Computed values

We ran LAK on r2SCAN geometries on an O atom (bonded to 1 In and 3 Ga; 2.49 Å from the defect) at interstitial H (charge +1; as a hydroxyl; nearest metals Ga at 2.5 Å, Zn at 2.5 Å, Zn at 2.7 Å, Ga at 2.7 Å and Ga at 2.8 Å) in a-InGaZnO4 (remark: such values missed their lab check; a learned potential made the glass; includes a lasting rearrangement of the glass) and found that its oxygen-17 quadrupolar coupling C_Q is -2.90 MHz.